DFT results

* Cu₅Ga in R32, rhombohedral: DFT (r2SCAN) calculated band gap 0.0 eV
* NaLi2GaSb2 in Pmc21: hybrid DFT (HSE06) calculated band gap 0.4 eV
* Pt₂GeSi in P2₁/m, monoclinic: hybrid DFT (HSE06) calculated band gap 0.0 eV
* CsLaBeSe3 in Cmcm: hybrid DFT (HSE06) calculated band gap 3.1 eV